Formula & Case & Theory & Remark & Isotropic Si-29 hyperfine coupling constant of the atom with the largest spin density, charge state 0 [MHz] \\
\hline
SiO$_{2}$ on Si$_{0.75}$Ge$_{0.25}$(001) coherently strained to Si & Si dangling bond (backed by two Si and one Ge, a centre of the Pb family) with added O near the interface, 0.9 angstroms inside the Si$_{0.75}$Ge$_{0.25}$ from interface 1 & HSE06 hybrid DFT & one site in one model; the passivant also bonds to other atoms; its rebonding leaves an atom further out short of a bond; this method missed its lab check & -328.9 \\